First-principles data

Lu3ZrN4 (space group Cmmm) was studied in r²SCAN, where its formation energy equals -2.06 eV/atom.

LiGa3 (space group P4_2/mnm) was studied in GGA-PBEsol, where its formation energy equals 0.00 eV/atom.

Li5MgHf18N24 (space group Cmmm) was studied in r²SCAN, where its formation energy equals -1.82 eV/atom.

Na2Zn2SiS5 (space group P2_1) was studied in r²SCAN, where its formation energy equals -1.06 eV/atom.

RbNaAl2Bi2Sb6 (space group Pmn21) was studied in r2SCAN+rVV10, where its formation energy equals -0.26 eV/atom.

Sr3In4Ga2As6 (space group C2/c) was studied in r²SCAN, where its formation energy equals -0.79 eV/atom.

AgZnInTe3 (space group Cm) was studied in r2SCAN+rVV10, where its formation energy equals -0.38 eV/atom.

Within r²SCAN, Dy6CdTiO12 (space group Cm) is found to have a formation energy of -3.54 eV/atom.

Rh2Pt (space group Immm) was studied in r²SCAN, where its formation energy equals -0.02 eV/atom.

Within GGA-PBEsol, Li2AuSn (space group F-43m) is found to have a formation energy of -0.55 eV/atom.

Al6TeO12 (space group P-1) was studied in HSE, where its formation energy equals -2.65 eV/atom.

Within r2SCAN+rVV10, BeGa2S4 (space group I-4) is found to have a formation energy of -0.95 eV/atom.

W15Te6Se10S14 (space group Cm) was studied in HSE06+D3, where its formation energy equals -0.65 eV/atom.

Within r2SCAN+rVV10, Sb2Se2S (space group R-3m) is found to have a formation energy of -0.28 eV/atom.

Within r2SCAN+U, Tl3Ni4InO14 (space group R-3m) is found to have a formation energy of -0.91 eV/atom.

LaAlGeO5 (space group Pbam) was studied in r²SCAN, where its formation energy equals -2.95 eV/atom.